DFT results

BaRhZn2(11-20) surface [R3m, No. 160], film thickness 4.4 Å by DFT-HSE06 → electron work function 2.73 eV
Ti2Si [P-62m], (10-10) surface, 17.7 Å film by DFT-HSE06 → electron work function 3.87 eV
MgSc3Fe2 [P4/mmm], (110) surface, 11.0 Å film by DFT-r2SCAN → electron work function 3.59 eV
SrPdSb(11-20) surface [P-6m2, No. 187], film thickness 6.8 Å by DFT-HSE06 → electron work function 3.94 eV